crystal	symmetry	functional	remark	mean electron mass [m_e]
KRb2Sc3Te6	Cm	WC	doubtful	0.71
Ge2BiInTe5	Cm	r2SCAN	-	0.34
Li2RaGeSe4	I-42m	r2SCAN+D3(BJ)-ATM	-	0.42
BaMgNF	P4/nmm	GLLB-SC	-	0.39